Computed values

Q: What does Boltzmann equation in the hybrid HSE06 give for YInTe<sub>2</sub> (R-3m)?
A: The off-diagonal share of the lattice thermal conductivity at 300 K in an HSE06 BTE calculation is 8.84 %, the ratio of maximum to minimum directional lattice thermal conductivity at 300 K from the Boltzmann transport equation with HSE06 is 1.44, the HSE06-BTE phonon thermal conductivity at 300 K, minimised over all directions is 0.79 W/(m K), the phonon ⟨Γ/ω⟩ at 300 K (HSE06, BTE) is 4.26 % and the Tr(κ<sub>ph</sub>)/3 at 300 K at the HSE06 level is 1 W/(m K).